Computed values

Crystal  Theory  Remark  Shortest adsorbate-to-substrate Al–Ir bond distance [angstrom]  d_min(Al_ads-Al_surf) [angstrom]  Shortest adsorbate-to-substrate H–Ir bond distance [angstrom]  Al–I bond length in the adsorbate [angstrom]
AlHI2 adsorbed on the Al/Ir-terminated IrAl(110) surface  rev-vdW-DF2  a bond is so stretched that an adsorbate may be little more than its pieces; some starts fell apart, so it may be short-lived  2.46  2.92  1.64  2.57